FePtSi in P63/mmc was studied in GGA-PBEsol (remark: doubtful: the cell is unstable against strain in DFT), where its C11 equals 229.9 GPa, its C12 equals 299.4 GPa, its C13 equals 124.9 GPa, its C33 equals 312.2 GPa and its C44 equals 33.70 GPa.